Simulation summary

hexagonal Ir3 Ti2 Zr3 (space group P63/mcm); r2SCAN meta-GGA; principal component of the electric field gradient at the zirconium site: 2.94 ×10²¹ V/m²; asymmetry parameter η of the Zr EFG tensor: 0.64; Zr quadrupolar coupling constant CQ (absolute value): 12.5 MHz; highest Zr NQR frequency: 3.51 MHz; principal component of the electric field gradient at the titanium site: 2.86 ×10²¹ V/m²; asymmetry parameter η of the Ti EFG tensor: 0.00
CsAgNpSe3 (space group Cmcm); r2SCAN+rVV10; principal component of the electric field gradient at the cesium site: 5.88 ×10²¹ V/m²; asymmetry parameter η of the Cs EFG tensor: 0.15; Cs quadrupolar coupling constant CQ (absolute value): 0.488 MHz; highest Cs NQR frequency: 0.104 MHz; principal component of the electric field gradient at the silver site: -2.78 ×10²¹ V/m²; asymmetry parameter η of the Ag EFG tensor: 0.55